DFT results

With rev-vdW-DF2, we obtain for the reaction 3 AlH3(N(CH3)3)(g) + 2 MoOF4(g) → Mo(s) + MoO2F2(g) + 3 AlHF2(g) + 3 N(CH3)3(g) + 3 H2(g) (remark: this method missed its lab check, putting depositions too far uphill) a reaction energy without zero-point or thermal corrections of -4.48 eV, a ΔrG at 200 °C, pi = 1 bar for every gas of -8.12 eV, a ΔrG at 300 °C, pi = 1 bar for every gas of -8.81 eV and a ΔrG at 400 °C, pi = 1 bar for every gas of -9.50 eV.